Computed values

At the DFT-LDA level, the 4-formula-unit SrTiO3 perovskite supercell with 1 Ta substituted for Ti and 1 N for O (lowest-energy config. found, stress = 0, SG P4, pseudocubic a ≤ b ≤ c, single domain, 0 K, const. strain) (remark: the same calculation in r2SCAN+rVV10 missed its lab check; the cell is polar, so this may be a frozen ferroelectric's response; omits the quantum motion that keeps real SrTiO3 non-polar) shows a ΔD/(ε0 ΔE) along b between E = ±1 MV/cm of 134, a change in polarization along b on applying 1 MV/cm of 11.75 μC/cm2 and a stored energy density U under an electric field of 1 MV/cm along b of 5.20 J/cm³.

According to rev-vdW-DF2, the reaction CH3CH2OH* + Br* → CH3CH2O* + HBr* on Mo(110) (remark: not checked against measurements) has a ΔE_rxn (species adsorbed separately) of 0.95 eV.

According to scalar-relativistic r2SCAN, the chromium–xenon neutral-atom pair in isolation (pair energy minus the sum of the isolated-atom energies, lowest state found) (remark: not checked against measurements) has an interatomic potential at 0.3 Å of 8156.0 eV, an interatomic potential at 0.35 Å of 5519.0 eV, an interatomic potential at 0.4 Å of 3887.8 eV, an interatomic potential at 0.45 Å of 2814.3 eV, an interatomic potential at 0.5 Å of 2044.4 eV and an interatomic potential at 0.6 Å of 1109.2 eV.

At the HSE06 on r2SCAN geometries level, an O atom (bonded to 3 In and 1 Ga; 2.97 Å from the defect) at an O vacancy holding one H (charge +1; as H on metal; the missing O was bonded to 2 In and 1 Ga; nearest metals In at 2.1 Å, In at 2.1 Å, Ga at 2.8 Å, Zn at 3.7 Å and Ga at 3.9 Å) in amorphous In-Ga-Zn oxide (In:Ga:Zn = 2:1:1) (remark: such values missed their lab check; a learned potential made the glass; includes a lasting rearrangement of the glass) shows a ¹⁷O quadrupole coupling C_Q (eQV_zz/h) of -3.48 MHz.

According to r2SCAN+rVV10, Hf-doped zinc-blende Al0.67Sc0.33N (18.8% of cation sites) with 6.25% compensating cation vacancies (relaxed lattice parameters and positions (zero stress), one Al20Sc16Hf9N48 SQS, no configurational averaging) has an effective coordination number of N of 3.6 and a mean bond length of nitrogen atoms of 1.992 Å.

At the HSE06 hybrid DFT level, AuCu3-type YTl3 (space group Pm-3m) (r2SCAN lattice parameters and atomic positions) shows a ballistic-limit conductance per cross-sectional area, current crossing the (001) plane of 0.643 ×10¹⁵ S/m², a ballistic-limit conductance per cross-sectional area, current crossing the (110) plane of 0.650 ×10¹⁵ S/m² and a ballistic-limit conductance per cross-sectional area, current crossing the (111) plane of 0.639 ×10¹⁵ S/m².

According to r2SCAN meta-GGA, hcp Ru(0001) with 4.0 × 10¹⁴ Cl atoms/cm², randomly deposited and annealed (arithmetic mean, n = 2 samples, simulation cell 101 Å² in area) (remark: not checked against measurements; the samples are probably one ordered structure) has a fraction of reflected electrons with conserved in-plane wavevector of 0.67 and a fraction of electrons reflected into a different band of 0.31.

According to PBE0-D3(BJ)//ωB97X-D3(BJ), the gas-phase DEA reaction AsS2 + e⁻ → AsS⁻ + S (remark: not checked against measurements) has a minimum energy thermochemically required for the reaction at 0 K of 1.05 eV.

At the r2SCAN+rVV10 level, Ga adatom on free-standing graphene with a tetravacancy (one C and its three nearest neighbours removed) (transition state for permeation through the layer) shows an atom-to-midplane distance of the sheet of 0.23 Å, a Bader effective charge of Ga, positive for electron loss of 1.19 e, a closest Ga–C distance of 1.84 Å and an energy cost of deforming the sheet of 2.83 eV.

At the HISS level, a near-interface Si dangling bond with three O neighbours in SiO2 on the polar 4H-SiC surfaces (4.6 Å into the amorphous SiO2 from interface 1, the Si face, (0001), of 4H-SiC against SiO2, total charge 0, reaction: Si• + HCl → Si-Cl + H) (remark: one path at one site in one model; not checked against measurements) shows an initial-state energy relative to the isolated neutral dangling bond and gas-phase HCl of 0.16 eV, a ΔEFS vs. DB⁰ + HCl(g) of -0.14 eV and a ΔE of reaction, isolated reactants to isolated products of -0.21 eV.

At the a mean-field microkinetic model on RPBE//rev-vdW-DF2 (worse than guessing on published processes) level, thermal ALD of TiAl on Al-terminated γ-TiAl(110) from TiCpCl3, then AlCl3, then H2 (doses: 10 Pa for 2 s then 100 Pa for 10 s then 100 Pa for 10 s, with 5 s purges) (remark: this model missed its lab check; the model has no sink for the precursor's carbon, so any that stays limits growth; saturation is unsure, as dense layers rebuild the surface; no growth of TiAl; that may be false, as this functional puts deposition too far uphill; not yet steady) shows a net Al growth per cycle at 100 °C of 0.00 atoms/nm² and a net Ti growth per cycle at 100 °C of 0.00 atoms/nm².

According to rev-vdW-DF2, an ordered monolayer of the phosphonic acid C2H7O3P (R-PO(OH)2 → RPO3H* + ½ H2, R = ethyl) on bare Cu(100) (5.26 molecules per nm², 2 per cell) (remark: not checked against measurements; a proton has passed between the heads, so the equation gives their average form) has a ΔE_rxn per molecule (vs uncoated surface + gas, negative if favourable) of -1.79 eV and a SAM formation energy per area vs the unfunctionalized surface and gas-phase precursor (favorable when negative) of -9.4 eV/nm².

According to r2SCAN meta-GGA, the C(i)-Ti(Si) associate in 4H-silicon carbide (space group P63mc) (4H polytype, charge +2, Cs symmetry, atom: the defect's C, with 1 C, 1 Si and 1 Ti as neighbours) has a largest wavenumber from the one-atom partial Hessian (rest of the lattice frozen) of 1205 cm^-1, a single-atom vibrational frequency along the axis of intermediate stiffness with all other atoms frozen of 585 cm^-1 and a single-atom vibrational frequency in the softest direction with all other atoms frozen of 423 cm^-1.

According to HSE06-D3(BJ)//r2SCAN+rVV10, the reaction MoOF4 → MoOF3* + F* at a full inhibitor layer of bis(dimethylamino)dimethylsilane (bound by SiMe2(NMe2)2 + H* → SiC4H12N* + C2H7N; 2.1 per nm²) on amorphous SiO2 surface with an OH density of 4.1 nm⁻² (slab cell with a surface area of 1.45 nm²) (remark: not checked against measurements; a product has no bond to the surface, and might desorb; one patch of a glass that a learned potential made; the slab has a lower form) has an energy change of reaction from isolated reactants to adsorbed products of -0.76 eV.

According to HSE06 on r2SCAN+rVV10 geometries, a nanosheet of WSe2 with 5 layers arranged as AbA BcB AbA BaB AcA (stacking sequence read from the bottom up, capital letters denote anions) (remark: not checked against measurements) has a conduction band minimum at 0.53 of the way along Γ–K relative to the top vacuum level of -3.642 eV, a layer-resolved CBM weight (layer 1, numbered bottom to top) of 6 %, a layer-resolved CBM weight (layer 2, numbered bottom to top) of 16 %, a layer-resolved CBM weight (layer 3, numbered bottom to top) of 37 %, a layer-resolved CBM weight (layer 4, numbered bottom to top) of 32 % and a layer-resolved CBM weight (layer 5, numbered bottom to top) of 8 %.

At the HSE06 hybrid DFT level, monoclinic HfO2, space group P21/c, with Ti substituted on 18.8% of the cation sublattice (relaxed lattice parameters and positions (zero stress), one Hf26Ti6O64 SQS, no configurational averaging) shows an average low-frequency dielectric constant at constant strain of 20.6, an ε_min^S (static, smallest principal value) of 15.9, an intermediate principal component of the static permittivity tensor (clamped) of 20.7 and a largest principal static relative permittivity ε^S of 25.3.

According to r2SCAN on HSE06 geometries, Pt on Si's site in beta-Si3N4 (space group P63/m) (charge +1, spin 1/2, about Cs symmetry, nucleus: Pt with 4 N at 1.84 to 2.00 Å, part of the defect and with the most spin) (remark: transition-metal guests' couplings missed their lab check; the orbital term is left out, and may be large; in a test radical the isotropic part was over 25% off the all-electron value) has an axial component (A∥ − A_iso)/2 of the ¹⁹⁵Pt hyperfine tensor of 181 MHz.

At the r2SCAN meta-GGA level, the Al-terminated θ-CuAl2(110) surface with one F adatom per supercell (cut with its top layer 1.35 Å above the next (Al) layer, termination variant 1, 163 Å² surface cell) (remark: not checked against measurements) shows a fraction of reflected electrons with conserved in-plane wavevector of 0.87 and a fraction of electrons reflected into a different band of 0.22.

At the HSE06 hybrid DFT level, the point defect Sn(Ga) in alpha-gallium(III) oxide shows a closest tin–oxygen distance, charge state +1 of 1.99 Å and a Δr(Sn) from the lattice site, q = +1 of 0.02 Å.

According to r2SCAN + harmonic transition-state theory, H migration by the interstitial mechanism in Pt (space group Fm-3m) (no tunneling, under 1 bar of H2, as if the solution stayed dilute and no compound formed) (remark: this method missed its lab check on activation energies; run without spin, though r2SCAN would give the crystal moments; rough, as the barrier is comparable to kT) has a base-10 logarithm of the permeability in atoms per meter per second at 100 °C of 10.9, a base-10 logarithm of the permeability in atoms per meter per second at 400 °C of 14.7 and a base-10 logarithm of the permeability in atoms per meter per second at 800 °C of 16.4.

According to r2SCAN-D4/SMD//B3LYP-D4, the aqueous cleavage of the Si-N bond of Si(NH2)2F-NHSiH3 (a cluster model of silicon nitride) by water (helped by NH4⁺) (3 extra explicit H2O, [etchant] = 1 M, associative pathway) (remark: this method missed its lab check; ωB97M-V's Si-N barriers are far below those from measured etch rates) has an activation free energy at 25 °C (largest rise from the reactants or any earlier minimum) of 39.5 kJ/mol and a base-10 logarithm of the per-bond Eyring rate in s⁻¹ at 25 °C and an etchant concentration of 1 mol L⁻¹ of 5.9.

At the r2SCAN meta-GGA level, In on Si's site next to a vacancy of Si in diamond cubic Si (space group Fd-3m) (net spin 1 μB at charge 0 and 2 μB at charge -1) (remark: it has rearranged away from the named sites; the spin is unsure; such values missed their lab check) shows an energy released on relaxing charge state 0 from the equilibrium geometry of charge state -1 to its own of 0.02 eV, a Huang–Rhys factor on the q = 0 potential energy surface, starting from the q = -1 structure of 0.63, an effective vibrational quantum ħΩ at charge 0 along the generalized coordinate Q between charge states 0 and -1 of 30 meV, an energy released on relaxing charge state -1 from the equilibrium geometry of charge state 0 to its own of 0.02 eV, a Huang–Rhys factor on the q = -1 potential energy surface, starting from the q = 0 structure of 0.65 and an effective vibrational quantum ħΩ at charge -1 along the generalized coordinate Q between charge states 0 and -1 of 31 meV.

At the DD-PBE0 level, an interstitial O2 molecule in amorphous In-Ga-Zn oxide (In:Ga:Zn = 1:1:2) (at a site beside a void where it rests at charge 0 as a triplet O2 molecule, with O bonded to no metal, and O bonded to Zn at 2.36 Å, Zn at 2.44 Å) (remark: a learned potential made the glass; not checked against measurements, and a related check on crystals missed; one site in one model) shows a (0/2-) charge transition level below the CBM of 1.13 eV, a (0/-) charge transition level below the CBM of 1.08 eV and a (-/2-) charge transition level below the CBM of 1.18 eV.

According to DFT-LDA, zinc blende Al0.75Sc0.25N with O on 6.25% of the anion sites and compensating vacancies on 2.08% of the cation sites (stress-free, one quasi-random Al35Sc12N45O3 cell) (remark: not checked against measurements) has a ΔE relative to wurtzite of 111.9 meV per formula unit.